Computed values

r²SCAN gives CaMgB2O5 (P21/c) a heat of formation of -2.97 eV/atom.